amorphous In-Zn oxide (In:Zn = 1:3), Zn atom (bonded to 4 O; 3.77 Å from the defect) at an O vacancy (charge +2; the missing O was bonded to 1 In and 3 Zn; nearest metals Zn at 1.7 Å, In at 2.0 Å, Zn at 2.6 Å, Zn at 3.1 Å and Zn at 3.2 Å); LAK on r2SCAN geometries (remark: such values missed their lab check; a learned potential made the glass); quadrupole coupling C_Q of ⁶⁷Zn 20.4 MHz
bare Cu(111), (cyclopentadienyl)tris(dimethylamido)hafnium adsorbed on a full inhibitor layer of iodoethane (bound by EtI → C2H5* + I*; 2.7 per nm²), 1.48 nm² cell; r2SCAN+rVV10 (remark: not checked against measurements); molecular adsorption energy (negative if bound) -0.82 eV
dissociation of adsorbed NH3 into adsorbed NH2 and H on CH2CHCHCH2-precovered Ru(0001) (2.0 CH2CHCHCH2 per nm²), periodic surface cell of 1.02 square nanometres; harmonic transition-state theory on RPBE//rev-vdW-DF2 (remark: any barrier to entering the layer is left out); log10 of the reaction probability per collision from the gas (300 °C, if the layer doesn't block it) -10.3
InAs (space group F-43m) doped with 6.6×10²⁰ cm⁻³ Cd occupying 3.7% of the In sublattice, regular array of uncharged dopant atoms, r2SCAN+rVV10-optimized cell of the undoped host, spin-orbit effects omitted; LAK on r2SCAN geometries (remark: not checked against measurements); number of free holes per dopant 1
La5B2N6 (C2/m), structure optimized with r2SCAN, axes chosen so that a > c > b; r2SCAN + Boltzmann transport with a constant mean free path (remark: this method missed its lab check; so anisotropic that a polycrystal's value can lie far from the mean); apparent carrier density from the size of the mean Hall coefficient at 295 K 0.271 ×10²² cm⁻³; Hall mobility at 295 K per nm of mean free path 3.48 cm²/(V s)
hafnium–bismuth neutral-atom pair in isolation, lowest-energy state found, zero impact parameter, as a function of c.m. collision energy; scalar-relativistic LDA (remark: not checked against measurements); distance of closest approach (at 300 eV) 1.029 Å; distance of closest approach (at 1000 eV) 0.782 Å; distance of closest approach (at 3000 eV) 0.590 Å
cobalt-doped ZrO2 in the polar Pca2_1 phase, Co on 6.25% of cation sites with compensating V_O on 3.12% of O sites, zero stress, single Zr30Co2O62 SQS, homogeneous polarization switching via the tetragonal phase; DFT-PBEsol (remark: the same calculation in r2SCAN+rVV10 missed its lab check; probably an upper bound; real films switch at far lower fields); intrinsic coercive field from the path's steepest slope (forward) 7.3 MV/cm; intrinsic coercive field from the path's steepest slope (backward) 3.6 MV/cm
aluminum (Fm-3m), substrate-free layer, 1.38 nm thick, parallel to the (111) plane, number of atomic layers: 6, T: 300 K, transport axis: [10-1]; PBEsol on rescaled r2SCAN geometries (remark: not checked against measurements); ballistic conductance per width (Fermi level shifted by -0.2 eV) 23.4 G₀/nm; ballistic conductance per width (Fermi level shifted by -0.1 eV) 24.4 G₀/nm; ballistic conductance per width (Fermi level shifted by +0.1 eV) 23.3 G₀/nm; ballistic conductance per width (Fermi level shifted by +0.2 eV) 22.0 G₀/nm
surface reaction cyclo[CH2CH2CH2CH2CH2](ads) → cyclo[CH2CH2CH2CH2CH](ads) + H(ads) on MnP-type RhSi(011) (Si termination, b < a < c setting); RPBE//rev-vdW-DF2 (remark: the reactant is unbound in this method, so this means little); activation barrier from the adsorbed reactant 1.22 eV
amorphous InGaZnO4 of low density (5.53 g/cm³), Zn atom (neighbours O at 1.84, 1.95, 2.06 and 2.15 Å; nearest metal Zn at 2.70 Å), defect-free, quenched sample 3; r2SCAN ΔSCF (remark: not checked against measurements; a learned potential made the glass); core-level Zn 2p binding-energy shift (relative to its element's mean in the defect-free film) 0.17 eV
L10 TiGa (P4/mmm), r2SCAN structure; r2SCAN with spin–orbit coupling + Boltzmann transport with a constant relaxation time (remark: the same calculation in r2SCAN missed its lab check on Hall coefficients for a constant mean free path); ordinary weak-field Hall coefficient at 295 K (negative if electron-like) (field along a) -0.821 ×10⁻¹⁰ m³/C; ordinary weak-field Hall coefficient at 295 K (negative if electron-like) (field along c) -0.853 ×10⁻¹⁰ m³/C; ordinary weak-field Hall coefficient at 295 K (negative if electron-like) (averaged over directions) -0.832 ×10⁻¹⁰ m³/C
B-Nb2O5 (C2/c), As on Nb's site; r2SCAN with HSE06 band edges (remark: the carriers may be the host's own; a charge may not be stable; the host's gap is unsure; the carriers probably lie mostly on the host's atoms); transition level above valence band (+4/0) 1.00 eV; transition level below conduction band (+4/0) 3.06 eV